VTiCN (R3m), at 5 GPa; r2SCAN meta-GGA; lattice constant a: 2.947 Å; lattice constant c: 14.52 Å; density: 5.691 g/cm³; mean distance to the nearest neighbour: 2.072 Å; shortest distance from C to its first shell of neighbours: 2.047 Å; longest distance from C to its first shell of neighbours: 2.095 Å
Lu2B (Fm-3m); r2SCAN meta-GGA (remark: without LO-TO splitting); highest zone-center phonon frequency: 372 cm⁻¹
Y3SbTe2 (P-3m1); DFT-LDA; density of states within about 0.2 eV of the Fermi level: 0.458 states/eV per atom
La2AsTe (C2/m); SCAN; density of states within about 0.4 eV of the Fermi level: 0.419 states/eV per atom
wurtzite CdS, (0001)-plane biaxial strain: +4.5%, cell clamped out of plane; r2SCAN meta-GGA; energy relative to the unstrained cell: 38.07 meV/atom; mean in-plane stress, positive in tension: 5.117 GPa
TiAg3S4 (P-43m), cell parameters taken from TiAg3Se4; HSE06 hybrid DFT; calculated band gap: 0.00 eV
Ba2SH2 (P-3m1), external pressure of 4.5 GPa; r2SCAN+D3(BJ); volume: 23.1 Å³ per atom
RbSe (Immm); PET-MAD-S 1.6 (machine-learned potential); formation energy: -1.10 eV per atom
Ga5Al3As8 (P3m1); EV93; calculated smallest direct gap: 1.255 eV
Hf3Ti3Fe4Ni2 (I4/mmm); HISS; volume: 14.2 Å³ per atom
SrPtPb3 (I4mm), external pressure of 5 GPa; DFT-LDA; density of states within about 0.2 eV of the Fermi level: 0.304 states/eV per atom
Ba2SrTeS2 (Cm); DFT (PBEsol); mean electronic relative permittivity: 5.539; long-wavelength refractive index (mean over directions): 2.353
Zn4SSe2Te (Amm2); DFT (PBEsol); transverse speed of sound in a polycrystal: 2.319 km/s; elastic Debye temperature: 271.7 K
TaWMo2As4 (Amm2), cell parameters taken from TaWMo2P4; HSE06 hybrid DFT; calculated band gap: 0.00 eV
CsRbCa2As2 (P4mm); DFT (PBEsol); bulk modulus: 22 GPa
Mo4S3Se2Te3 (P3m1); HSE06 hybrid DFT; calculated smallest direct gap: 0.793 eV